Compound	Space group	System	Theory	Remark	Result
OH-terminated α-cristobalite SiO2(101) with 4.9 single Si-OH groups per nm²	-	band of the Hf-O stretch of OH bonded to Hf (mixed with the bend of OH bonded to Hf; the higher in wavenumber of 2 such; one mode per cell) at the reacting site before the step Hf-O-H* + ZrCl4 → Hf-O-ZrCl3* + HCl (earlier: HfCl4 binds at O-H and loses Cl as HCl, then H2O replaces the grafted group's Cl with OH, releasing HCl (three times)), in-plane cell area of 1.6 nm²	r2SCAN+rVV10	less sure, as it couples to atoms that were held	relative contribution of the named vibration to the band 51 %
Mo(N(CH3)2)4 + CH3 → Mo(CH3NCH2)(N(CH3)2)3 + CH4 in the gas phase	-	-	PBE0-D3(BJ)//ωB97X-D3(BJ)	the same calculation in ωB97M-V missed its lab check on transition metals' reaction enthalpies	molar reaction enthalpy ΔrH at T = 298 K -145.0 kJ/mol
Mg_6 on bare Ge(100)-p(2×2) with tilted (buckled) dimers	-	lowest-energy structure found, unreacted with the surface	r2SCAN+rVV10	this method missed its lab check; an atom lies within the surface; may include a change of the surface itself; a larger cell may hold a lower, longer shape; rests on an intact structure that is metastable against reacting with the surface; the flat form isn't level	single-atom removal energy, referenced to an isolated adatom on the surface -0.09 eV
TiAl	P4/mmm	Ar migration by the interstitial mechanism	PBEsol on rescaled r2SCAN geometries	not checked against measurements; run without spin, though r2SCAN would give the crystal moments; reaching this path from the most stable site may cost more	3D migration energy barrier Em without zero-point correction 1.38 eV; Em for 3D diffusion (incl. r2SCAN ZPE) 1.36 eV
monoclinic O2Zr	P21/c, monoclinic	Ca-Cl pair (Ca_Zr–Cl_O), charge -2, spin 1/2, on the O site with 3 Zr at a mean 2.09 Å, about C1 symmetry, nucleus: Zr with 7 O at 2.07 to 2.29 Å, 3.11 Å from the atom with the most spin	r2SCAN on HSE06 geometries	not checked against measurements	⁹¹Zr quadrupole coupling constant CQ 11.2 MHz
the reaction Rh(cod)(Cp)* → Rh(cod)* + (Cp)* on Rh(211) precovered with 7.9 O per nm²	-	1.78 nm² cell, cod: 1,5-cyclooctadiene	harmonic transition-state theory on r2SCAN+rVV10//rev-vdW-DF2	the same calculation in rev-vdW-DF2 missed its lab check on clean surfaces' barriers; the surface itself rearranges; the layer rearranges into a higher form than its reference, and a lower one may exist; an adsorbate's ring lies on the surface, and has nearly left its metal; the slab's lower magnetic state isn't used; may be too fast, as any rise to the separated fragments isn't counted	log₁₀ of the forward rate constant kf (s⁻¹) at 200 °C 10.9; log₁₀ of the forward rate constant kf (s⁻¹) at 300 °C 11.3; log₁₀ of the forward rate constant kf (s⁻¹) at 400 °C 11.6
bare Mo(110)	-	N atom (bonded to 2 C and Hf; one of 2 alike) of intact adsorbed HfCp(NMe2)3, coverage 0.89 per nm²	r2SCAN on r2SCAN+rVV10 geometries	partly dissociated, with a bond stretched by over 18%	Q_Bader of N (ground state) -1.29 e; final-state partial charge on N from Bader analysis, including the charge of the core hole -1.19 e; Bader electrons gained by the adsorbate upon core-hole creation (overestimates the charge transfer) 0.74
amorphous indium-zinc oxide (1:5 In:Zn)	-	O atom (bonded to 4 Zn; 3.61 Å from the defect) at an O vacancy holding one H (charge -1; as H on metal; the missing O was bonded to 4 Zn; nearest metals Zn at 1.7 Å, Zn at 1.8 Å, Zn at 1.9 Å, Zn at 2.1 Å and Zn at 3.2 Å)	HSE06 on r2SCAN geometries	such values missed their lab check; a learned potential made the glass; it may ionize in a larger cell; metals trap two of the electrons, and in HSE06 such forms are almost never as stable as charge +1	¹⁷O NMR quadrupolar coupling parameter C_Q 1.34 MHz
baddeleyite-type HfO2	-	Si-W pair (Si_Hf–W_Hf), charge -1, spin 1/2, about C1 symmetry, nucleus: Si with 3 O at 1.67 to 1.70 Å, part of the defect, 4.2 Å from the atom with the most spin	PBEsol on HSE06 geometries	may be spin-contaminated	spin-up minus spin-down electron count in the atom's Voronoi cell -0.528 electrons
Al4AsSb3	P-43m, cubic	Cr substitutional on Al (Cr_Al), chemically ordered alloy	hybrid DFT (HSE06)	spin-orbit coupling matters here, and is left out; less sure for a partly filled d or f shell; this method missed its lab check	transition level ε(0/-) measured from the VBM 0.70 eV; transition level ε(0/-) measured down from the CBM 0.72 eV
reaction Ir(EtCp)(chd)* → Ir(cyclo[CH2CHCHCHCHCH])(EtCp)* + H* on Ir(111) precovered with 5.6 CO per nm²	-	1.61 nm² cell, chd: 1,3-cyclohexadiene	harmonic transition-state theory on RPBE//rev-vdW-DF2	may be too fast, as any rise to the separated fragments isn't counted; the reactant is unbound in this method, so this means little	log₁₀ of the forward rate constant kf (s⁻¹) at 200 °C 6.3; log₁₀ of the forward rate constant kf (s⁻¹) at 300 °C 7.4; log₁₀ of the forward rate constant kf (s⁻¹) at 400 °C 8.2
amorphous gallium-zinc oxide (1:2 Ga:Zn)	-	Zn atom (bonded to 4 O at 1.97 to 2.14 Å), no defects, quench #6	r2SCAN with semicore states	such values missed their lab check; a learned potential made the glass	⁶⁷Zn NMR quadrupolar coupling parameter C_Q 24.7 MHz
aqueous conversion of [TiF(OH)3(H2O)2]⁻ (distorted octahedral, doublet) to [TiF(OH)3(H2O)]⁻ (trigonal bipyramidal, doublet)	-	reaction balanced with liquid water	PBE0-D3(BJ)/SMD//B3LYP-D4 with no outer waters	not checked against measurements	standard Gibbs energy difference (products − reactants) at 25 °C -4.6 kJ/mol
amorphous Al2O3 with 7.2 F per nm²	-	surface Al atom (bonded to F and 4 O, and to As of the adsorbate; 1.8 Å below the adsorbate-free surface's top heavy atom) beside intact adsorbed AsH3, coverage 0.90 per nm²	HSE06 ΔSCF on r2SCAN+rVV10 geometries	its lab check passed, but had no case like this; one small patch, and a learned potential made the glass; the surface is metastable, as it has a lower form	Al 2p3/2 binding energy shift relative to the substrate peak 0.52 eV
amorphous In-Ga-Zn oxide (In:Ga:Zn = 1:3:6)	-	Zn atom (with a share of the trapped electrons; neighbours O at 1.91, 2.00 and 2.12 Å; nearest metal Zn at 2.48 Å; 3.45 Å from the defect) at interstitial H (charge -1; as a hydroxyl; nearest metals Zn at 2.4 Å, Ga at 2.4 Å, Zn at 2.5 Å, Zn at 2.6 Å and Ga at 2.6 Å)	DFT (r2SCAN)	such values missed their lab check; a learned potential made the glass; metals trap two of the electrons, and in HSE06 such forms are almost never as stable as charge +1; includes a lasting rearrangement of the glass; the sign means little, as η is near 1	⁶⁷Zn NMR quadrupolar coupling parameter C_Q 19.2 MHz; quadrupole asymmetry parameter η 0.91
interstitial H near the interfaces of HfO2 on an interfacial SiO2 layer on Si(110)	-	1.2 Å into the Si from interface 1, the upper (110) face of Si against SiO2, bonded to 1 O at charge +1, bonded to 1 Si at charge -1	HISS	one site in one model; a metastable level in HSE06; its depth differs with its charge; the same calculation in HSE06 missed its lab check	E(+1/0) − EV, with EV of Si 1.06 eV; E(0/-1) − EV, with EV of Si 1.14 eV
clean aluminum (111) surface	-	ordered monolayer of the thiol C11H24S (R-SH → RS* + ½ H2, R = undecyl), 4.15 molecules/nm², 2 per cell	BEEF-vdW on rev-vdW-DF2 geometries	not checked against measurements; a thicker slab binds a little more weakly	grafting energy per molecule from the vapour onto the ungrafted surface (favourable when negative) -1.72 eV
step CH3CH2OH* → CH3CHOH* + H* on hfac-precovered Ru(0001) (1.3 hfac/nm²)	-	1.59 nm² cell, hfac: hexafluoroacetylacetonate	RPBE//rev-vdW-DF2	-	reaction barrier measured from the adsorbed reactant 1.04 eV; activation energy of the reverse reaction from the separately adsorbed products 0.72 eV
TaBr5 adsorbed on the Si-terminated TaSi2(10-12) surface precovered with 11.8 Si atoms/nm²	-	in-plane cell area 1.53 nm²	RPBE//rev-vdW-DF2	the same calculation in rev-vdW-DF2 missed its lab check on clean surfaces; an adsorbed state may be short-lived; the clean surface was searched harder than the layer	E_ads − E_ads(clean surface), positive if weaker 0.29 eV
InMe3 adsorbed on fluorinated hexagonal La2O3(0001), with 15.0 F per nm²	-	0.83 intact molecules per nm²	ωB97M-V//r2SCAN+rVV10	not checked against measurements; one of several forms of this termination; the surface is metastable, as it has a lower form	binding energy to the surface (negative if bound) -1.10 eV
P-doped wurtzite AlN (8.33% anion substitution)	-	Al48P4N44 cell relaxed to zero stress, spatially uniform P reversal passing through the layered hexagonal configuration	r2SCAN+rVV10	not checked against measurements	barrier height for polarization switching 357.1 meV per formula unit; energy of the switched state relative to the initial state, with the dopant sites unchanged 0.0 meV per formula unit; c-axis spontaneous polarization, half the polarization change on switching 127.1 μC cm⁻²
w-AlN	-	Be-Mg pair (Be_Al–Mg_Al), 0 charge state, S = 1, near-C1 symmetry	hybrid DFT (HSE06)	-	integrated spin density summed over all Al sites 0.01 electrons; integrated spin density summed over all Be sites 0.01 electrons; integrated spin density summed over all Mg sites 0.03 electrons; integrated spin density summed over all N sites 1.95 electrons
protonolysis reaction SiHCl3(g) + HBr(g) → SiHBrCl2(g) + HCl(g)	-	-	CCSD(T)//ωB97X-D3(BJ)	-	molar reaction enthalpy ΔrH at T = 298 K 5.7 kJ/mol
cubic O3Y2	-	Ni substitutional on Y (Ni_Y), Y site surrounded by 6 O atoms averaging 2.28 Å away, m_tot(q = +1) = 0 μB, m_tot(q = 0) = 1 μB	DD-r2SCAN	the host also self-traps holes; such barriers missed their lab check, and real ones can be far lower	non-radiative hole-capture barrier by Marcus theory, starting from charge state 0 0.02 eV